DFT results

Within DFT (LDA), Hf4Co3Au [Pm] (remark: doubtful: it includes the strain energy of another functional's geometry) is found to have a formation energy per atom of -0.46 eV atom⁻¹.
Within DFT (r2SCAN), PSeO [#139] is found to have a formation energy per atom of -0.03 eV atom⁻¹.
Within DFT-PBEsol, Ti2RuBi3O9 [#12] is found to have a formation energy per atom of -1.73 eV atom⁻¹.
YTa4Mn5 [P4/mmm] was studied in DFT-PBEsol, where its formation energy per atom equals -0.11 eV atom⁻¹.
Within DFT-PBEsol, Cu7Au [#225] is found to have a formation energy per atom of 0.00 eV atom⁻¹.
AuCuCs4As2 [#12] was studied in WC (remark: doubtful: it includes the strain energy of another functional's geometry), where its formation energy per atom equals -0.44 eV atom⁻¹.
Pd4AuSc [#216] was studied in MS0, where its formation energy per atom equals -0.54 eV atom⁻¹.
Pb2InYO7 [#74] was studied in r2SCAN+rVV10, where its formation energy per atom equals -1.83 eV atom⁻¹.
Within SOGGA, Al3Cu5Ir4 [#156] (remark: doubtful: it includes the strain energy of another functional's geometry) is found to have a formation energy per atom of -0.21 eV atom⁻¹.
AgAu2Sb [#123] was studied in hybrid DFT (HSE06) (remark: doubtful: it includes the strain energy of another functional's geometry), where its formation energy per atom equals 0.03 eV atom⁻¹.
Within hybrid DFT (HSE06), CdNaAsO4 [#82] is found to have a formation energy per atom of -1.47 eV atom⁻¹.
MnHg2PN4 [#42] was studied in r2SCAN-L (remark: doubtful: it includes the strain energy of another functional's geometry), where its formation energy per atom equals 0.21 eV atom⁻¹.
Within rev-vdW-DF2, TiSeTe [#11] is found to have a formation energy per atom of -0.93 eV atom⁻¹.
Within PET-OMat-S (machine-learned potential), GaFeLu2C [#123] is found to have a formation energy per atom of -0.47 eV atom⁻¹.
Nb3CrAl2C2 [P3m1] was studied in DFT (r2SCAN), where its formation energy per atom equals -0.45 eV atom⁻¹.
Within hybrid DFT (HSE06), CrCu2 [I4/mmm] (remark: not the ground state; doubtful) is found to have a formation energy per atom of 0.71 eV atom⁻¹.